Computed values

[DFT (PBEsol)] Zn6MoWN8 [Pm]: hole eff. mass (directional harmonic avg.) = 1.400 m_0, energy of mixing ΔE_mix (reference states: Zn3MoN4 and Zn3WN4, both in space group Pmn21) = 0.114 meV per atom
[PBE+D3] alpha-SnO, two-dimensional crystal, 2-layer: EA = 3.51 eV [observed: SnO (P4/nmm): electron affinity 3.8 eV (printed film about 4 nm thick, UPS)]
[DFT (PBEsol)] Ga3Al2AsSb4 [No. 8], (0 1 0)-oriented surface, t_film = 8.6 Å: EA = 4.11 eV
[optB86b-vdW] MnSb2Se4 [No. 2], point defect V_Se⁰ (site 4 of 4), 28 atoms/cell (remark: not the ground state; doubtful): spin polarization near the Fermi level = -1.86 %
[optB88-vdW] PtNiGeSi [No. 99], (1 1 0)-oriented surface, t_film = 9.4 Å: N(E) within ~0.2 eV of E_F = 0.252 states/eV per atom
[CHGNet 0.3.0 (machine-learned potential)] ScGaO3 [No. 62], (1 0 0)-oriented surface, t_film = 10.8 Å: surface energy σ = 0.93 J m⁻²
[DFT (r2SCAN)] NbWS3Se [No. 156], point defect H_i⁰, vs. pure elements, 24 atoms/cell (remark: doubtful: it includes the strain energy of another functional's geometry): E_form = -0.41 eV
[DFT (PBE)] AlBN2 [No. 160], (11-20)-oriented surface, t_film = 14.2 Å (remark: doubtful: the cells may differ in a second way, such as a distortion that only some of them made, so their differences needn't come from the stated change): EA = 2.42 eV